DFT results

1. H interstitial in low-density amorphous InGaZnO$_4$ (4.75 g/cm³), sample mean: r²SCAN + transition-state theory (remark: a learned potential made the glass; the activation energy is too high, to judge by measurements) base-10 logarithm of the defect diffusivity in cm²/s at 100 °C, Fermi energy at the conduction band edge, with trapping at charge -1 -19.6, base-10 logarithm of the defect diffusivity in cm²/s at 200 °C, Fermi energy at the conduction band edge, with trapping at charge -1 -15.8, base-10 logarithm of the defect diffusivity in cm²/s at 300 °C, Fermi energy at the conduction band edge, with trapping at charge -1 -13.4, base-10 logarithm of the defect diffusivity in cm²/s at 400 °C, Fermi energy at the conduction band edge, with trapping at charge -1 -11.6